fcc-Cu bicrystal with interstitial C at the asymmetric Σ27 (1 -4 1)/(-11 -4 5) interface, 35.4° misorientation, site ranked 1 of 65 by stability with a machine-learned interatomic potential (1 = most stable), 1.23 solute atoms/nm² by LAK + Landauer transport (remark: the same calculation in r2SCAN missed its lab check on pure metals' clean boundaries; the solute changed the boundary's structure) → specific resistance added to the clean boundary's 0.118 fΩ m², specific resistance 0.289 fΩ m², mean electron reflection probability 24.6 %, Landauer conductance per area 0.8508 ×10¹⁵ S/m²
tricarbonyl(1,3-cyclohexadiene)ruthenium adsorbed on amorphous SiO2 with 4.1 Si-CH3 per nm², molecular adsorbate, areal density 0.69 nm⁻² by r2SCAN+rVV10 (remark: one small patch, and a learned potential made the glass) → deformation energy of the surface 0.01 eV, deformation energy of the adsorbate 0.01 eV, interaction energy of the deformed adsorbate and surface -0.61 eV, nonlocal dispersion term of the adsorption energy -0.43 eV
M-phase (P21/c) HfO2 (-111) film with 5 layers of metal ions and vacuum on both sides, clean surface, 1×2 supercell by r2SCAN+rVV10 (remark: not checked against measurements) → surface energy (mean of both faces) 1.50 J/m², energy relative to the bulk monoclinic (P21/c) phase 409.0 meV per cation, magnitude of the difference between its faces' vacuum levels 0.00 eV
NiSi2, (112) slab, structure: fluorite (C1), reconstruction: none, vicinal to: (111), terrace termination: full Si-Ni-Si layer, edge termination: second lowest in PBEsol energy at mid-range μ, least coordinated atom: Si (CN 5), Si surplus over bulk and terraces: 1 per period by r2SCAN+rVV10 on rescaled PBEsol geometries (remark: not checked against measurements) → work function 4.82 eV
gaseous AsPhCl, name: chloro(phenyl)arsenic by ωB97M-V//ωB97X-D3(BJ) (remark: not checked against measurements) → adiabatic ionization energy 7.55 eV
H-terminated Si(100)-(2×1), one H per dimer atom, after substituting F for 3.4 H per nm², surface unit cell of 1.18 nm² by r2SCAN+rVV10 (remark: this method missed its lab check on level shifts) → highest occupied level of the slab's upper half (relative to vacuum) -5.95 eV, lowest unoccupied level of the slab's upper half (relative to vacuum) -4.61 eV
low-density a-InGaZnO4 (ρ = 5.53 g/cm³), In atom (bonded to 5 O at 2.01 to 2.32 Å), pristine, quenched model 4 by HSE06 on r2SCAN geometries (remark: such values missed their lab check, which had only other elements; a learned potential made the glass; the sign means little, as η is near 1) → quadrupole coupling C_Q of ¹¹⁵In 286 MHz
Ru(chd)(CO)3 adsorbed on Ru(0001), chd: 1,3-cyclohexadiene by rev-vdW-DF2 → shortest bond from adsorbate Ru to surface Ru 2.77 Å, shortest bond from adsorbate C to surface Ru 2.14 Å, shortest bond from adsorbate O to surface Ru 2.13 Å, longest Ru-C bond length within the adsorbate 2.26 Å, longest C-C bond length within the adsorbate 1.54 Å, longest C-O bond length within the adsorbate 1.26 Å